Calculated properties

formula & space group & system & theory & e²qQ/h (⁹¹Zr) [MHz] & local spin population from Voronoi analysis [electrons] \\
\hline
monoclinic ZrO₂ & P2₁/c, No. 14 & La on the Zr site neighboring N on the O site, charge +3, spin 1/2, on the O site with 3 Zr at a mean 2.09 Å, about C1 symmetry, nucleus: Zr with 7 O at 2.04 to 2.44 Å, 3.41 Å from the atom with the most spin & PBEsol on HSE06 geometries & -41.8 & 0.011 \\